DFT results

* BaVSn2F8 (010) (No. 2), film thickness 11.0 Å: PBEsol ionization potential 2.84 eV
* Y6NiBr10 (010) (No. 2), film thickness 8.1 Å: PBEsol+U ionization potential 3.93 eV
* Na2LiPSe4 (100) (No. 82), film thickness 7.1 Å: r²SCAN+D3(BJ) ionization potential 5.99 eV
* BaN6 (P21/m), (010) surface, 4.3 Å film: PBEsol ionization potential 5.75 eV
* Cu2HgGeS3Te (010) (No. 8), film thickness 11.9 Å: PBEsol ionization potential 5.39 eV
* Pb3Sn3S2Se4 (10-10) (No. 164), film thickness 3.6 Å: r²SCAN+rVV10 ionization potential 4.75 eV
* Rb2ZrCl2I4 (C2/m), (001) surface, 6.4 Å film: r²SCAN+rVV10 ionization potential 6.13 eV
* Ge3As2P (No. 12), 2D slab, 2-layer-thick film: vdW-DF2 ionization potential 5.30 eV
* FrRb2TaTe4 (001) (No. 121), film thickness 9.2 Å: HSE06 ionization potential 5.24 eV
* B5As3Sb2 (100) (No. 5), film thickness 15.7 Å: HSE06 ionization potential 5.70 eV
* Cs2RhF4Cl2 (100) (No. 139), film thickness 6.9 Å: r²SCAN+D3(BJ)-ATM ionization potential 6.69 eV
* Al2Si2O7, (010) film, about 12 Å thick (on the ordered crystal's own axes): r²SCAN ionization potential 7.86 eV
* NaC (Immm), (010) surface, 8.1 Å film: HSE12 ionization potential 6.28 eV
* CsBH4, film with its surfaces parallel to the (001) planes, thickness ≈ 14 Å, indices referred to the ordered cell, F substituted for the outermost H: r²SCAN ionization potential 6.57 eV
* ordered PtSe1.5Te0.5 (No. 12), 2D slab, layer number N = 1: r²SCAN ionization potential 5.36 eV
* Sr2CrN3 (001) (No. 2), film thickness 18.1 Å: r²SCAN+rVV10 ionization potential 3.35 eV